Calculated properties

Q: What does PBEsol on rescaled r²SCAN geometries give for an iodine interstitial defect (I(i)) in Ni2Al3 (P-3m1) (most stable configuration, I chemical potential from HI (reactant) and H2 (product)) (remark: not checked against measurements; the lowest interstitial has a host atom off its site, which may take a high barrier to reach; in the undisturbed crystal it would dissolve less, bind to vacancies much more strongly and perhaps move faster)?
A: The energy of solution ΔE_sol (ZPE not included) is 3.82 eV and the ZPE-corrected solution energy (ZPE from r2SCAN) is 3.84 eV.

Task: estimate the r²SCAN+rVV10//rev-vdW-DF2 result for CHOH adsorbed on Ir(111) precovered with 1.9 hfac per nm² (1.61 nm² cell, hfac: hexafluoroacetylacetonate) (remark: the same calculation in rev-vdW-DF2 missed its lab check on clean surfaces; the clean surface's cell may differ in width).
Answer: adsorption energy penalty vs. the clean surface (positive = weaker binding) -0.21 eV